crystal, symmetry, theory, result
Cs2ErInBr6, "C2/c, #15", r2SCAN+rVV10, formation energy -1.9 eV/atom
Co3AsP, "P2_1/m, #11", r2SCAN+rVV10, calculated density 8.12 g/cc; decomposition energy ΔE_d (compound minus competing phases) 151 meV per atom; E_coh per atom 4.54 eV/atom; N(E_F) 0.34 per eV per atom